With r²SCAN+U+rVV10, we obtain for Cl3KTi (space group P1, No. 1) a mean Bader basin volume V_Bader of K of 22.1 Å³, a mean Bader basin volume V_Bader of Ti of 11.6 Å³ and a mean Bader basin volume V_Bader of Cl of 31.7 Å³.